DFT results

Compound & Method & Remark & Result \\
\hline
a-Ta0.6La0.4O2.1 on top of Si & dielectric-dependent PBE0 & a learned potential made the glass; this method failed its lab check & theoretical insulator band gap 5.866 eV \\
Ti3Se4 (10-10) on a Ga2AsP (100) [zincblende (110)] substrate & r2SCAN+rVV10 & - & minimum distance across the interface d_min 2.42 angstrom; interface dipole (ID) -0.96 eV \\
W5Si3 on Si(111), with segregated Pt & r²SCAN & - & interfacial energy 0.83 J/m^2 \\
Fe(110) on Li3PO4(110) (lithiophosphate structure) & r2SCAN+rVV10 & - & metal–substrate distance 2.11 angstrom \\
Os(0001) on NiGe(111) (MnP structure) & r2SCAN+rVV10 & - & interfacial cleavage energy 3.74 J/m^2; effective work of adhesion min(W_sep, 2γ_metal) 3.74 J/m^2; Young contact angle θY 88 degrees; metal–substrate distance 2.07 angstrom \\
Zr (0001) on a FeCo (110) substrate & r2SCAN+rVV10 & - & work of separation (WoS) 4.34 J/m^2; minimum distance across the interface d_min 2.49 angstrom; ΔΦ (film relative to the substrate) -0.63 eV \\
monolayer MoSi2N4 stacked on monolayer HfSe3 & HSE06 with r2SCAN's spin-orbit shift & - & theoretical Eg(bottom layer) 1.053 eV; theoretical Eg(top layer) 2.396 eV \\
Fm-3m Au(111) on C2/c GdNbO4(010) & r2SCAN+rVV10 with HSE06 band edges & this method failed a lab check: a barrier's change between two metals on one substrate; 4f levels left out & n-SBH 1.62 eV; p-SBH 3.56 eV \\